Formula & System & Functional & Remark & Defect formation energy for electrons exchanged with the electrode Fermi level, with respect to Cl₂ and O₂ molecules [eV] \\
\hline
Cl on O's site in a stack of amorphous HfO2 between TiN(001) electrodes with 5.2 more O per nm² & 2.3 Å from the electrode's outer plane at interface 1, at a site bonded to 1 Hf + 1 Ti, 8.6×10¹³ per cm² & r2SCAN & one site in one model; not checked against measurements & 1.20 \\